We ran r2SCAN+rVV10 on the band of the O-H stretch of weakly hydrogen-bonded OH bonded to Si (one mode per cell) at the reacting site after the step O-H* + SiMe3Cl → O-SiMe3* + HCl on amorphous SiO2 with 4.1 OH per nm² (1.5 nm² cell) (remark: such values missed their lab check in r2SCAN+rVV10; one small patch, and a learned potential made the glass; the product may have lower forms) and found that its ω_harm is 3780 cm-1 and its harmonic frequency with H replaced by D is 2753 cm-1.

When the band of the symmetric N-H stretch of weakly hydrogen-bonded NH2 bonded to Hf and Si (one mode per cell) at the reacting site after the step N-HfCl3* + NH3 → N-HfCl2(NH2)* + HCl (earlier: HfCl4 binds at N-H and loses Cl as HCl) on β-Si3N4(0001) with 6.0 NH2 and 6.0 NH per nm² (1.5 nm² cell) is calculated with r2SCAN+rVV10 (remark: such values missed their lab check in r2SCAN+rVV10; the product may have lower forms), the ω_harm is 3485 cm-1 and the harmonic frequency with H replaced by D is 2520 cm-1.

We ran PBEsol on the band of the bend of OH bonded to two Hf (the lower in wavenumber of 2 such; 2 modes per cell) at the reacting site before the step O-H* + SiMe3(NMe2) → O-SiMe3* + HNMe2 on hydroxylated monoclinic HfO2(-111), with 2.3 terminal OH and 2.3 bridging OH per nm² (1.3 nm² cell) (remark: such values missed their lab check in r2SCAN+rVV10) and found that its intensity-weighted mean harmonic frequency is 1015 cm-1.

When the band of the twist of GeH2 bonded to two Si (mixed with the wag of GeH2 bonded to two Si; one mode per cell) at the reacting site before the step H* + H* → H2(g) (with one atom from each of two neighbouring top atoms that aren't dimerised (SiH-H and GeH-H); each site atom also has an outer H) on H-covered Si(001)-2×1 (2.4 nm² cell) is calculated with r2SCAN+rVV10, the ω_harm is 573 cm-1 and the harmonic frequency with H replaced by D is 407 cm-1.

When interstitial O in α-Al2O3 (R-3c) (charge +1, C1 symmetry, local vibrational mode: the only one, mainly a stretch of O-O) is calculated with PBEsol at r2SCAN's lattice (remark: its lab check passed, but had no case like this), the harmonic vibrational wavenumber is 1081 cm-1.

When a hydrogen interstitial defect adjacent to a hydrogen interstitial defect (Hᵢ–Hᵢ) in 2H-aluminium nitride (charge 0, C3v symmetry, local vibrational mode: the highest of 3, mainly a stretch of H-H) is calculated with RPBE at r2SCAN's lattice, the harmonic vibrational wavenumber is 4171 cm-1.